* aqueous half-reaction [FeCl3(H2O)3] + e⁻ ⇌ [FeCl3(H2O)2]⁻ + H2O: PBE0-D3(BJ)/SMD//B3LYP-D4 with no outer waters and a literature proton hydration energy (remark: the same calculation in ωB97M-V/SMD missed its lab check; the method's mean absolute error on like measurements is 0.38 V) E° vs SHE 0.70 V
* aqueous half-reaction [Ir(OH)5(H2O)]⁻ + H⁺ + e⁻ ⇌ [Ir(OH)4(H2O)2]⁻: LC-ωPBE-D3(BJ)/SMD//B3LYP-D4 with no outer waters (remark: the same calculation in ωB97M-V/SMD missed its lab check; the method's mean absolute error on like measurements is 0.44 V) E° vs SHE 0.26 V
* aqueous half-reaction [Cu(OH)(H2O)5]⁺ + H⁺ + e⁻ ⇌ [Cu(H2O)4]⁺ + 2 H2O: LC-ωPBE-D3(BJ)/SMD//B3LYP-D4 with no outer waters (remark: the same calculation in ωB97M-V/SMD missed its lab check; the method's mean absolute error on like measurements is 0.44 V) E° vs SHE 1.13 V
* aqueous half-reaction [MoCl(OH)4(H2O)]⁻ + H⁺ + e⁻ ⇌ [MoCl(OH)3(H2O)2]⁻: PBE0-D3(BJ)/SMD//B3LYP-D4 with 12 explicit outer waters (remark: the method's mean absolute error on like measurements is 0.19 V) E° vs SHE -0.11 V
* 2H⁺/2e⁻ reduction of [As(HPO₄)(OH)₄]⁻ to [As(HPO₄)(OH)₂]⁻ and 2 H₂O in water, ligand, in any protonation state: phosphate: DLPNO-CCSD(T)/CBS//B3LYP-D4 plus ωB97M-V/SMD solvation with no outer waters (remark: the same calculation in ωB97M-V/SMD missed its lab check; the method's mean absolute error on like measurements is 0.29 V) E° vs SHE 0.82 V
* half-reaction [FeCl₂(H₂O)₄]⁺(aq) + e⁻ → [FeCl₂(H₂O)₄](aq): ωB97M-V/SMD//B3LYP-D4 with no outer waters and a literature proton hydration energy (remark: this method missed its lab check; the method's mean absolute error on like measurements is 0.49 V) E° vs SHE 1.22 V
* aqueous half-reaction [Fe(C2H7O7P2)(OH)(H2O)4]⁺ + e⁻ ⇌ [Fe(C2H6O7P2)(H2O)4] + H2O, ligand, in any protonation state: 1-hydroxyethane-1,1-diphosphonate: ωB97M-V/SMD//B3LYP-D4 with no outer waters and a literature proton hydration energy (remark: this method missed its lab check; the method's mean absolute error on like measurements is 0.49 V) E° vs SHE 1.43 V
* aqueous [AuCl₂(H₂O)₂]⁺/[AuCl₂]⁻ redox couple (2 e⁻, 2 H₂O released on reduction): LC-ωPBE-D3(BJ)/SMD//B3LYP-D4 with no outer waters and a literature proton hydration energy (remark: the same calculation in ωB97M-V/SMD missed its lab check; the method's mean absolute error on like measurements is 0.44 V) E° vs SHE 1.64 V
* aqueous half-reaction [RuO(OH)4] + H2O + 2 H⁺ + 2 e⁻ ⇌ [Ru(OH)4(H2O)2]: r²SCAN-D4/SMD//B3LYP-D4 with 12 explicit outer waters (remark: the method's mean absolute error on like measurements is 0.30 V; a structure keeps a stray imaginary mode) E° vs SHE 0.89 V
* aqueous half-reaction [WO2Cl2(H2O)2] + H⁺ + e⁻ ⇌ [WOCl2(OH)(H2O)2]: ωB97M-V/C-PCM//B3LYP-D4 with no outer waters (remark: the same calculation in ωB97M-V/SMD missed its lab check) E° vs SHE 0.05 V
* the aqueous half-reaction [MoOF4(OH)]²⁻ + H⁺ + e⁻ ⇌ [MoF4(OH)2]²⁻: PBE0-D3(BJ)/SMD//B3LYP-D4 with no outer waters (remark: the same calculation in ωB97M-V/SMD missed its lab check; the method's mean absolute error on like measurements is 0.38 V) E° vs SHE -0.31 V
* aqueous half-reaction [Ru(C4H4O6)(H2O)4]⁺ + e⁻ ⇌ [Ru(C4H4O6)(H2O)3] + H2O, ligand, in any protonation state: L-tartrate: LC-ωPBE-D3(BJ)/SMD//B3LYP-D4 with no outer waters and a literature proton hydration energy (remark: the same calculation in ωB97M-V/SMD missed its lab check; the method's mean absolute error on like measurements is 0.44 V) E° vs SHE 0.10 V
* aqueous half-reaction [Au(OH)(H2O)3]²⁺ + 2 e⁻ ⇌ [Au(OH)(H2O)] + 2 H2O: PBE0-D3(BJ)/SMD//B3LYP-D4 with 12 explicit outer waters (remark: the method's mean absolute error on like measurements is 0.19 V) E° vs SHE 1.26 V
* the aqueous half-reaction [MoF(OH)3(H2O)2] + H⁺ + e⁻ ⇌ [MoF(OH)2(H2O)3]: r²SCAN-D4/SMD//B3LYP-D4 with no outer waters (remark: the same calculation in ωB97M-V/SMD missed its lab check; the method's mean absolute error on like measurements is 0.26 V) E° vs SHE -0.65 V
* aqueous half-reaction [RuO4(OH)]⁻ + H⁺ + e⁻ ⇌ [RuO4]⁻ + H2O: r²SCAN-D4/SMD//B3LYP-D4 with no outer waters (remark: the same calculation in ωB97M-V/SMD missed its lab check; the method's mean absolute error on like measurements is 0.26 V) E° vs SHE 1.97 V
* the aqueous half-reaction [Cu(C2H4NO2)(H2O)4]⁺ + e⁻ ⇌ [Cu(C2H4NO2)(H2O)] + 3 H2O, ligand, in any protonation state: glycinate: PBE0-D3(BJ)/SMD//B3LYP-D4 with no outer waters and a literature proton hydration energy (remark: the same calculation in ωB97M-V/SMD missed its lab check; the method's mean absolute error on like measurements is 0.38 V) E° vs SHE 0.15 V
* aqueous half-reaction [MoO2(OH)2(H2O)] + e⁻ ⇌ [MoO(OH)4]⁻: ωB97M-V/SMD//B3LYP-D4 with 12 explicit outer waters (remark: the method's mean absolute error on like measurements is 0.19 V) E° vs SHE 0.14 V
* the aqueous half-reaction [WO(OH)2(H2O)3]⁺ + e⁻ ⇌ [W(OH)4(H2O)2]: r²SCAN-D4/SMD//B3LYP-D4 with no outer waters and a literature proton hydration energy (remark: the same calculation in ωB97M-V/SMD missed its lab check; the method's mean absolute error on like measurements is 0.26 V) E° vs SHE -1.08 V
* aqueous half-reaction [SnF4(H2O)2] + 2 e⁻ ⇌ [SnF4]²⁻ + 2 H2O: ωB97M-V/C-PCM//B3LYP-D4 with no outer waters and a literature proton hydration energy (remark: the same calculation in ωB97M-V/SMD missed its lab check) E° vs SHE -0.05 V
* aqueous half-reaction [WO(OH)2(H2O)3]²⁺ + H⁺ + e⁻ ⇌ [WO(OH)(H2O)4]²⁺: ωB97M-V/C-PCM//B3LYP-D4 with no outer waters (remark: the same calculation in ωB97M-V/SMD missed its lab check) E° vs SHE 0.20 V
* the aqueous half-reaction [RuF(OH)4(H2O)]⁻ + H⁺ + e⁻ ⇌ [RuF(OH)3(H2O)2]⁻: ωB97M-V/SMD//B3LYP-D4 with no outer waters (remark: this method missed its lab check; the method's mean absolute error on like measurements is 0.49 V) E° vs SHE 0.49 V
* aqueous half-reaction [Cu(C5H5N)(H2O)4]²⁺ + e⁻ ⇌ [Cu(C5H5N)(H2O)2]⁺ + 2 H2O, ligand, in any protonation state: pyridine: ωB97M-V/C-PCM//B3LYP-D4 with no outer waters and a literature proton hydration energy (remark: the same calculation in ωB97M-V/SMD missed its lab check) E° vs SHE 1.00 V
* aqueous half-reaction [Ir(NH3)5(H2O)]⁴⁺ + e⁻ ⇌ [Ir(NH3)5(H2O)]³⁺: ωB97M-V/SMD//B3LYP-D4 with no outer waters and a literature proton hydration energy (remark: this method missed its lab check; the method's mean absolute error on like measurements is 0.49 V) E° vs SHE 3.11 V
* aqueous half-reaction [Ce(OH)(H2O)7]³⁺ + H⁺ + e⁻ ⇌ [Ce(H2O)8]³⁺: ωB97M-V/SMD//B3LYP-D4 with 12 explicit outer waters (remark: the method's mean absolute error on like measurements is 0.19 V) E° vs SHE 2.10 V
* 2H⁺/2e⁻ reduction of [Pt(OH)₅(H₂O)]⁻ to [Pt(OH)₃(H₂O)]⁻ and 2 H₂O in water: ωB97M-V/C-PCM//B3LYP-D4 with no outer waters (remark: the same calculation in ωB97M-V/SMD missed its lab check) E° vs SHE 0.92 V
* aqueous half-reaction [Mo(OH)4(H2O)2] + H⁺ + e⁻ ⇌ [Mo(OH)3(H2O)3]: ωB97M-V/SMD//B3LYP-D4 with no outer waters (remark: this method missed its lab check; the method's mean absolute error on like measurements is 0.49 V) E° vs SHE -0.39 V
* the aqueous half-reaction [Co(C2H3N3)(H2O)5]³⁺ + e⁻ ⇌ [Co(C2H3N3)(H2O)5]²⁺, ligand, in any protonation state: 1,2,4-triazole: PBE0-D3(BJ)/SMD//B3LYP-D4 with 12 explicit outer waters (remark: the method's mean absolute error on like measurements is 0.19 V) E° vs SHE 1.83 V
* aqueous half-reaction [Mn(OH)3(H2O)3] + H⁺ + e⁻ ⇌ [Mn(OH)2(H2O)4]: ωB97M-V/SMD//B3LYP-D4 with 12 explicit outer waters (remark: the method's mean absolute error on like measurements is 0.19 V) E° vs SHE 0.87 V
* aqueous half-reaction [MoF4(H2O)2] + e⁻ ⇌ [MoF4(H2O)2]⁻: PBE0-D3(BJ)/SMD//B3LYP-D4 with 12 explicit outer waters (remark: the method's mean absolute error on like measurements is 0.19 V) E° vs SHE -0.07 V
* aqueous half-reaction [Pd(OH)4(H2O)2] + 2 e⁻ ⇌ [Pd(OH)4]²⁻ + 2 H2O: PBE0-D3(BJ)/SMD//B3LYP-D4 with no outer waters and a literature proton hydration energy (remark: the same calculation in ωB97M-V/SMD missed its lab check; the method's mean absolute error on like measurements is 0.38 V) E° vs SHE 0.76 V
* aqueous half-reaction [VO2Cl2]⁻ + H2O + e⁻ ⇌ [VOCl2(OH)2]²⁻: ωB97M-V/SMD//B3LYP-D4 with 12 explicit outer waters (remark: the method's mean absolute error on like measurements is 0.19 V) E° vs SHE 0.78 V
* aqueous half-reaction [RuOF3(OH)(H2O)] + 2 H⁺ + 2 e⁻ ⇌ [RuF3(OH)(H2O)2]: r²SCAN-D4/SMD//B3LYP-D4 with 12 explicit outer waters (remark: the method's mean absolute error on like measurements is 0.30 V; a closed shell was kept, though an open one is lower) E° vs SHE 1.35 V